double perovskite lanthanum magnesium titanate, neutral O vacancy defect (Vac$_\text{O}$), O-rich by DFT-r2SCAN -> ΔE$_{f}$ 6.52 eV
Sr2HfS4 (Pbam), neutral S vacancy, S-rich by DFT-r2SCAN -> ΔE$_{f}$ 4.18 eV
Zn$_{3}$Ru$_{4}$O$_{12}$ (Im-3), neutral O vacancy defect (Vac$_\text{O}$), O-rich by DFT-r2SCAN -> ΔE$_{f}$ 3.38 eV
AgCu2AsTe4 (I-42m), neutral Cu vacancy, Cu-rich by r²SCAN+rVV10 -> ΔE$_{f}$ 0.19 eV
ZnNiSi2O6 (C2/c), neutral Ni vacancy, Ni-rich by r²SCAN+U -> ΔE$_{f}$ 5.63 eV
Tl$_{4}$PbTe$_{3}$ (I4/mcm), neutral Tl vacancy defect (Vac$_\text{Tl}$), Tl-rich by r²SCAN+rVV10 -> ΔE$_{f}$ 0.74 eV
SrRu$_{2}$O$_{6}$ (P-31m), neutral O vacancy defect (Vac$_\text{O}$), O-rich by DFT-r2SCAN -> ΔE$_{f}$ 3.25 eV
double perovskite Sr$_{2}$DyRuO$_{6}$, neutral O vacancy defect (Vac$_\text{O}$), O-rich by DFT-r2SCAN -> ΔE$_{f}$ 4.25 eV
AgZn$_{2}$InTe$_{4}$ (I-42m), neutral Ag vacancy defect (Vac$_\text{Ag}$), Ag-rich by r²SCAN+rVV10 -> ΔE$_{f}$ 0.60 eV
CaGa2P2 (P63/mmc), neutral Ga vacancy, Ga-rich by DFT-r2SCAN -> ΔE$_{f}$ 2.20 eV
AgPd3S4 (P42/m), neutral Pd vacancy, Pd-rich by r²SCAN+rVV10 -> ΔE$_{f}$ 2.41 eV
NaSr$_{5}$Ge$_{5}$N$_{2}$ (Pmmn), neutral N vacancy defect (Vac$_\text{N}$), N-rich by DFT-r2SCAN -> ΔE$_{f}$ 1.69 eV
La$_{2}$Pd$_{2}$Pb (P4/mbm), neutral Pd vacancy defect (Vac$_\text{Pd}$), Pd-rich by DFT-r2SCAN -> ΔE$_{f}$ 1.40 eV
perovskite MnVO3 (Pnma), neutral V vacancy, V-rich by r²SCAN+U -> ΔE$_{f}$ 5.23 eV
Mn$_{6}$Co$_{5}$Ga (Cm), neutral Co vacancy defect (Vac$_\text{Co}$), Co-rich by DFT-r2SCAN -> ΔE$_{f}$ 1.76 eV
zinc indium telluride (ZnIn$_{2}$Te$_{4}$) (I-4), neutral In vacancy defect (Vac$_\text{In}$), In-rich by r²SCAN+rVV10 -> ΔE$_{f}$ 2.63 eV